Calculated properties

Formula; System; Method; Remark; ΔG of reaction at 25 °C, 1 bar per gas [eV]; ΔG of reaction at 400 °C, 1 bar per gas [eV]; ΔG of reaction at 900 °C, 1 bar per gas [eV]
Si28B24N54C8H10 model of amorphous SiBCN with 8 at.% hydrogen; reaction Si-C + H2O → Si-OH + H-C of one molecule with one Si-C bond, representative scissile bond of 1.81 Å, attacked Si center bearing 2 N and 2 C, departing C bearing 2 B and 2 Si, angled 81°, 104° and 132° from that bond; r2SCAN+rVV10; "this method missed its lab check on reaction energies; the glass is a bond-switching model; other bonds change too; this glass's gap and easiest reactions may be those of defects; the attacked bond doesn't fully break"; 2.73; 3.37; 4.17